Calculated properties

r2SCAN gives Al$_4$Y$_4$O$_{11}$ (Pm) (remark: signs depend on the cell's orientation) an electrons' part of the Pockels coefficient (r11) of 0.24 pm/V, an electrons' part of the Pockels coefficient (r33) of 0.54 pm/V, an electrons' part of the Pockels coefficient (r31) of -0.60 pm/V, an electrons' part of the Pockels coefficient (r51) of 1.17 pm/V, an electrons' part of the Pockels coefficient (r13) of 1.17 pm/V and an electrons' part of the Pockels coefficient (r53) of -0.56 pm/V.
r2SCAN predicts that Al$_2$Rb$_2$Si$_3$O$_{10}$ (Fdd2) (remark: signs depend on the cell's orientation) has an electrons' part of the Pockels coefficient (r33) of 0.09 pm/V, an electrons' part of the Pockels coefficient (r13) of -0.06 pm/V, an electrons' part of the Pockels coefficient (r23) of 0.01 pm/V, an electrons' part of the Pockels coefficient (r51) of -0.06 pm/V and an electrons' part of the Pockels coefficient (r42) of 0.01 pm/V.
r2SCAN gives Sr2GaAlS5 (Cmc21) (remark: signs depend on the cell's orientation) an electrons' part of the Pockels coefficient (r13) of 0.76 pm/V, an electrons' part of the Pockels coefficient (r51) of 0.79 pm/V, an electrons' part of the Pockels coefficient (r42) of -0.11 pm/V, an electrons' part of the Pockels coefficient (r23) of -0.11 pm/V and an electrons' part of the Pockels coefficient (r33) of 0.39 pm/V.
r2SCAN predicts that Mg2ZnS3 (Cc) (remark: signs depend on the cell's orientation) has an electrons' part of the Pockels coefficient (r33) of 0.90 pm/V, an electrons' part of the Pockels coefficient (r62) of 0.59 pm/V, an electrons' part of the Pockels coefficient (r21) of 0.59 pm/V, an electrons' part of the Pockels coefficient (r11) of -0.57 pm/V, an electrons' part of the Pockels coefficient (r42) of -0.43 pm/V and an electrons' part of the Pockels coefficient (r23) of -0.44 pm/V.